Computed values

YZnSn (No. 194), Bi_Sn, 1 in 12 by DFT (LDA) -> electronic DOS in a window of about ±0.4 eV centered on the Fermi energy 0.248 states/eV per atom
Ba₂Pt₃AgSn₄ (No. 115) by TASK -> electronic DOS in a window of about ±0.4 eV centered on the Fermi energy 0.419 states/eV per atom
rock-salt NbC, Bi_Nb, 1 in 16 by DFT-PBEsol -> electronic DOS in a window of about ±0.4 eV centered on the Fermi energy 0.331 states/eV per atom
Pt₂S₃ (No. 166), Rh_Pt (3-fold site), 1 in 12 by DFT-HSE06 -> electronic DOS in a window of about ±0.4 eV centered on the Fermi energy 0.178 states/eV per atom
ZrPdAs (No. 157), Al_As (next to 3 Pd and 6 Zr), 1 in 9 by MS-B86bl (remark: doubtful: the average over energy may be far from the value at the Fermi level itself, and can even change the other way) -> electronic DOS in a window of about ±0.4 eV centered on the Fermi energy 0.558 states/eV per atom
Ba₂CuZnO₄ (No. 123), Sb_Cu, 1 in 4 by DFT-HSE06 -> electronic DOS in a window of about ±0.4 eV centered on the Fermi energy 0.215 states/eV per atom
ZrMo₃S₅Te₃ (No. 156), As_S (site 4 of 5), 1 in 20 by HSE06+D3(BJ) -> electronic DOS in a window of about ±0.4 eV centered on the Fermi energy 0.169 states/eV per atom, spin polarization near EF 14.60 %, largest single-site spin moment (m_max) 0.206 μB
Ba₂YPdO₆ (No. 225) by DFT-PBEsol (remark: doubtful: the average over energy may be far from the value at the Fermi level itself, and can even change the other way) -> electronic DOS in a window of about ±0.4 eV centered on the Fermi energy 0.711 states/eV per atom
Rh4Sn5 (Fmmm), neutral Rh vacancy (site 3 of 3), 36-atom cell by DFT-PBEsol -> electronic DOS in a window of about ±0.4 eV centered on the Fermi energy 0.445 states/eV per atom
Y2HfPt3Si4 (P-4m2), neutral Y vacancy, 30-atom cell by DFT-r2SCAN -> electronic DOS in a window of about ±0.4 eV centered on the Fermi energy 0.373 states/eV per atom
Mg₂AgGeTe₄ (No. 121), neutral V_Ag, 32-atom cell by DFT-HSE06 -> electronic DOS in a window of about ±0.4 eV centered on the Fermi energy 0.209 states/eV per atom
Sc₄SiTe₃ (No. 13), S_Te (site 1 of 3), 1 in 12 by DFT-r2SCAN -> electronic DOS in a window of about ±0.4 eV centered on the Fermi energy 0.453 states/eV per atom
MgPd5Bi (P4/mmm), neutral Pd vacancy (10-fold site), 28-atom cell by DFT-PBEsol -> electronic DOS in a window of about ±0.4 eV centered on the Fermi energy 0.480 states/eV per atom
TaSe₄ (No. 124) by DFT-r2SCAN -> electronic DOS in a window of about ±0.4 eV centered on the Fermi energy 0.245 states/eV per atom
PdNi₇GeSi₇ (No. 6), neutral V_Si (site 4 of 7), 32-atom cell by HSE12 -> electronic DOS in a window of about ±0.4 eV centered on the Fermi energy 0.202 states/eV per atom
Ba₂Pt₄NiGe₃ (No. 115) by r2SCAN+SOC -> electronic DOS in a window of about ±0.4 eV centered on the Fermi energy 0.718 states/eV per atom
Zr3Pd4Sb4 (P1) by r2SCAN+SOC -> electronic DOS in a window of about ±0.4 eV centered on the Fermi energy 0.312 states/eV per atom
Nb₅Au₂ (No. 139), neutral V_Nb (next to 14 Nb), 35-atom cell by vdW-DF2 -> electronic DOS in a window of about ±0.4 eV centered on the Fermi energy 0.990 states/eV per atom
La₆In₂NF (No. 225) by DFT-r2SCAN -> electronic DOS in a window of about ±0.4 eV centered on the Fermi energy 0.691 states/eV per atom
CoSn₂ (No. 140), Hf_Co, 1 in 8 by DFT-r2SCAN -> electronic DOS in a window of about ±0.4 eV centered on the Fermi energy 0.555 states/eV per atom
C15 NbCo₂, Pt_Nb, 1 in 8 by HSEsol -> electronic DOS in a window of about ±0.4 eV centered on the Fermi energy 0.467 states/eV per atom, spin polarization near EF 8.10 %, M_tot per cell 34.57 μB, largest single-site spin moment (m_max) 2.225 μB
ZrNi₆Ge₆ (No. 162) by SOGGA -> electronic DOS in a window of about ±0.4 eV centered on the Fermi energy 0.627 states/eV per atom
V13Cr3 (Amm2) by DFT (LDA) -> electronic DOS in a window of about ±0.4 eV centered on the Fermi energy 1.393 states/eV per atom
Ag₉In₂Bi (No. 123), neutral Inᵢ, 24-atom cell by DFT-PBEsol -> electronic DOS in a window of about ±0.4 eV centered on the Fermi energy 0.268 states/eV per atom
Co₅Ni₄CuAg₂ (No. 8) by BEEF-vdW -> electronic DOS in a window of about ±0.4 eV centered on the Fermi energy 1.069 states/eV per atom, spin polarization near EF -69.43 %, largest single-site spin moment (m_max) 1.715 μB
Sc2HfInC (P4/mmm), neutral Hf-on-In antisite, 30-atom cell by OFR2 -> electronic DOS in a window of about ±0.4 eV centered on the Fermi energy 0.531 states/eV per atom
MnPSe₄ (No. 12) by DFT (LDA) -> electronic DOS in a window of about ±0.4 eV centered on the Fermi energy 0.336 states/eV per atom, spin polarization near EF 3.68 %, largest single-site spin moment (m_max) 3.038 μB
Mo5Ru8Co (Cm), Ti substituting for Mo (next to 8 Mo and 4 Ru), 1 in 15 by r2SCAN+rVV10 -> electronic DOS in a window of about ±0.4 eV centered on the Fermi energy 0.961 states/eV per atom
Ti8Sn (I4/mmm) by DFT-PBEsol -> electronic DOS in a window of about ±0.4 eV centered on the Fermi energy 1.289 states/eV per atom
Cr₂AlB₂ MAB phase, vanadium substituting for Cr, 25% V by DFT-r2SCAN -> electronic DOS in a window of about ±0.4 eV centered on the Fermi energy 0.660 states/eV per atom
D022 TiAl3 (I4/mmm) by DFT-PBEsol -> electronic DOS in a window of about ±0.4 eV centered on the Fermi energy 0.457 states/eV per atom
Co₈Pt₃ (No. 12) by r2SCAN+rVV10 -> electronic DOS in a window of about ±0.4 eV centered on the Fermi energy 0.836 states/eV per atom, spin polarization near EF -70.28 %, largest single-site spin moment (m_max) 2.064 μB